DFT results

scheelite-type SrZnF4(001)/cubic antiperovskite Sr3BiN(100) by r2SCAN+rVV10 -> W_sep 1.29 J m-2, minimum atom–atom distance between film and substrate 1.84 Å, interface dipole Δ 0.267 eV
tetragonal Ba2ZrO4(001)/tetragonal MgF2(100) by r2SCAN+rVV10 -> W_sep 0.697 J m-2, minimum atom–atom distance between film and substrate 1.97 Å, interface dipole Δ -2.77 eV
tetragonal Ca4As2O(001)/rhombohedral Ca2AsI(0001), coincidence cell 2 by r2SCAN+rVV10 -> W_sep 0.227 J m-2, minimum atom–atom distance between film and substrate 3.20 Å, interface dipole Δ 0.103 eV
face-centered cubic Pt(100)/orthorhombic Pb2OClF(010) by r2SCAN+rVV10 (remark: this method failed a lab check: work of separation) -> W_sep 1.01 J m-2
tetragonal Si3Ge(112) [diamond structure (110)]/rhombohedral KLaTe2(11-20), coincidence cell 2 by r2SCAN+rVV10 -> W_sep 0.866 J m-2, minimum atom–atom distance between film and substrate 2.57 Å, interface dipole Δ 1.24 eV
cubic SiC2N4(110)/tetragonal CuGaSe2(110) by r2SCAN+rVV10 -> W_sep 0.377 J m-2, minimum atom–atom distance between film and substrate 1.86 Å, interface dipole Δ -0.566 eV
cubic CdS(111)A/hexagonal Li3As(0001) by r2SCAN+rVV10 -> W_sep 1.24 J m-2, minimum atom–atom distance between film and substrate 2.48 Å, interface dipole Δ 1.13 eV
NaCl-type NaI(100)/chalcopyrite-type ZnSnSb2(100) by r2SCAN+rVV10 -> W_sep 0.190 J m-2, minimum atom–atom distance between film and substrate 3.15 Å, interface dipole Δ -0.0774 eV
tetragonal AlInAs2(100) [zincblende (110)]/orthorhombic ScAlN2(010) [wurtzite (10-10)] by r2SCAN+rVV10 -> W_sep 1.63 J m-2, minimum atom–atom distance between film and substrate 1.83 Å, interface dipole Δ 2.87 eV
Fm-3m TiN(100) on P4/nmm BiOCl(001) by r2SCAN+rVV10 (remark: this method failed a lab check: work of separation) -> W_sep 0.540 J m-2
I4/mcm Nb5Si3(101) on Fm-3m Al(111) by r2SCAN+rVV10 -> W_sep 3.05 J m-2, minimum atom–atom distance between film and substrate 2.59 Å, contact potential difference (CPD) -0.215 eV
P63/mmc BaNiO3(10-10) on F-43m BeS(110) by r2SCAN+rVV10 -> W_sep 0.528 J m-2, minimum atom–atom distance between film and substrate 1.55 Å, interface dipole Δ -2.00 eV
P63/mmc Nb2GaC(10-10) on F-43m CdTe(110) by r2SCAN+rVV10 (remark: this method failed a lab check: work of separation) -> W_sep 0.826 J m-2
tetragonal TiAl(101)/orthorhombic Cd2GeAs4(100) by r2SCAN+rVV10 (remark: this method failed a lab check: work of separation) -> W_sep 1.83 J m-2
P-3m1 Nd2O2Se(0001) on R-3c Al2O3(0001) by r2SCAN+rVV10 -> W_sep 1.84 J m-2, minimum atom–atom distance between film and substrate 1.79 Å, interface dipole Δ -0.991 eV
P6/mmm LaCu2(0001) on P-3m1 Sb2Te(0001) by r2SCAN+rVV10 -> W_sep 1.61 J m-2, minimum atom–atom distance between film and substrate 2.80 Å, contact potential difference (CPD) -0.0116 eV